1. KFeFCl2 (P4/mmm), Cs substituting for K, 1 in 6: HSE12 (remark: doubtful) theoretical widest gap near the Fermi level 4.992 eV